First-principles data

PdTaTiHf (space group P4mm, #99), (110) face, 4.6 Å thick by DFT (LDA) -> work function 3.7 eV
Pt2BaSb2 (space group C2/m, #12), (110) face, 14.3 Å thick by DFT (LDA) -> work function 3.7 eV